AlIn3Sb4 in P-43m by B3LYP => calculated band gap 1.49 eV
SnI₂ in R3̄m, rhombohedral by LDA => bulk modulus K 17 GPa
(010) WGeSi surface in Fmm2, orthorhombic, thickness t = 20.9 Å by r2SCAN (remark: doubtful: it includes the strain energy of another functional's geometry) => surface formation energy 2.11 J/m2
(112̄0) 211 MAX phase Zr₂AlC surface, thickness t = 8.2 Å by PBE (remark: doubtful: it includes the strain energy of another functional's geometry) => surface formation energy 2.09 J/m2
Sb₄Se₃Te₃ in P2/m, monoclinic, nanosheet, layer number N = 1 by r2SCAN => CBM depth below vacuum 4.71 eV
α-PtO₂ in P3̄m1, trigonal, nanosheet, 2-layer by GLLB-SC => calculated smallest direct gap 3.189 eV
stannite Cu2HgSiTe4 in I-42m, B substituting for Si, 1 in 4 by revPBE (remark: doubtful: it includes the strain energy of another functional's geometry) => substitutional energy 1.10 eV
In₃Ga₂P₃As₂ in Cm, monoclinic, neutral As antisite on the In site (next to 1 As and 3 P), 30 atoms per supercell by PBE => average displacement of first-nearest-neighbor atoms away from the defect site -0.011 Å, maximum atomic displacement in the host lattice 0.078 Å